Hg1 Rb2 Te1 in Fm-3m | r²SCAN + spin-orbit coupling | valence-band spin-splitting energy: 0.00 meV | linear spin-splitting coefficient for holes: 0.00 eV Å | conduction band spin-splitting energy: 0.00 meV | spin-splitting coefficient α_CB: 0.00 eV Å